compound & space group & case & theory & remark & nuclear quadrupole coupling constant of ¹⁷O [MHz] & integrated spin magnetization in the atom's Voronoi volume [electrons] \\
\hline
polar orthorhombic HfO$_{2}$ & #29 & defect pair of an O self-interstitial and a Si-on-Hf substitution, charge -1, spin 1/2, about C1 symmetry, nucleus: O with 1 O at 1.98 Å and 3 Hf at 2.03 to 2.19 Å, 1.98 Å from the atom with the most spin & r2SCAN on HSE06 geometries & this charge is never the stable one; the electron may be partly the host's own & -6.18 & 0.447 \\